Simulation summary

bare CoSi2(111), ending in a Si-Co-Si trilayer, surface Si atom (bonded to 3 Co and 3 Si, and to O of the adsorbate; level with the adsorbate-free surface's top heavy atom) beside reacted H2O2 (split into OH (on Si) and OH (on Co and Si)), coverage 0.91 per nm²
functional: r²SCAN ΔSCF on r²SCAN+rVV10 geometries
remark: its lab check passed, but had no case like this; other products may be lower
Si 2p3/2 XPS peak position on a Fermi-referenced binding-energy scale calibrated with one measured line: 99.58 eV
silicon 2p3/2 core-electron binding energy shift (ΔCEBE) from the same level in the substrate: 0.19 eV
Si 2p3/2 core-level shift excluding final-state screening, relative to the same line of the substrate: 0.10 eV
final-state contribution to the Si 2p3/2 core-level shift relative to the substrate peak: 0.09 eV

Si(100)-(2×1), with one Br on each dimer atom, surface Si atom (bonded to 4 Si; 3.3 Å below the surface's top heavy atom; one of 8 alike)
functional: r²SCAN ΔSCF on r²SCAN+rVV10 geometries
remark: its lab check passed, but had no case like this
Si 2p3/2 core-electron binding energy (CEBE) relative to vacuum after calibration to a single measured line: 104.61 eV
silicon 2p3/2 core-electron binding energy shift (ΔCEBE) from the same level in the substrate: -0.07 eV
Si 2p3/2 core-level shift excluding final-state screening, relative to the same line of the substrate: -0.11 eV
final-state contribution to the Si 2p3/2 core-level shift relative to the substrate peak: 0.04 eV